Computed values

| Formula | Symmetry | Functional | VRH shear modulus G [GPa] | Isotropic Young's modulus in the Voigt–Reuss–Hill (VRH) scheme [GPa] | Elastic stiffness coefficient c11 [GPa] | Elastic stiffness coefficient c12 [GPa] | Elastic stiffness coefficient c13 [GPa] |
|---|---|---|---|---|---|---|---|
| rhombohedral BaSiF₆ | R3̄m, No. 166 | PBEsol | 27.63 | 72.02 | 102.4 | 42.34 | 32.07 |